Computed values

Task: estimate the GGA-PBEsol result for a (100)-oriented surface of strontium ruthenium germanide SrRuGe3 [I4mm] (t_film = 6.6 Å).
Answer: DOS near EF (about ±0.2 eV) 0.626 states/eV per atom

Task: estimate the r2SCAN+rVV10 result for CoNi4Al5 [C2/m].
Answer: DOS near EF (about ±0.2 eV) 0.473 states/eV per atom

Task: estimate the vdW-DF3-opt1 result for L21 ScPd2In (110) (t_film = 9.2 Å).
Answer: DOS near EF (about ±0.2 eV) 0.502 states/eV per atom

Q: What does BEEF-vdW give for the iron oxide Fe2O3 [R-3c]?
A: The DOS near EF (about ±0.2 eV) is 0.750 states/eV per atom, the spin polarisation of the electronic states near the Fermi level is -99.91 % and the maximum atom-resolved spin moment is 0.934 μB.
In experiments on Fe2O3 (α, corundum, R-3c), the ordered moment is 5 μB (for Fe, approximate, neutron diffraction).

Task: estimate the r²SCAN result for a (010)-oriented surface of Ta-Ir compound TaIr2 [Cmmm] (t_film = 12.0 Å).
Answer: DOS near EF (about ±0.2 eV) 0.595 states/eV per atom

Task: estimate the HSE result for a (11-20)-oriented surface of Mg-Pd-Sn compound Mg2Pd3Sn2 [R3m] (t_film = 9.0 Å).
Answer: DOS near EF (about ±0.2 eV) 0.344 states/eV per atom

Task: estimate the r2SCAN+SOC result for Ta2BP [P63/mmc].
Answer: DOS near EF (about ±0.2 eV) 0.199 states/eV per atom

Task: estimate the r²SCAN result for a (010)-oriented surface of La-Ru-Au compound La4RuAu [C2/c] (t_film = 12.7 Å).
Answer: DOS near EF (about ±0.2 eV) 1.052 states/eV per atom